Computed values

DD-r2SCANH with spin-orbit coupling run on Zn5Se4S [No. 119] finished: excess of the least direct gap over the band gap by DD-r2SCANH = 0.00 eV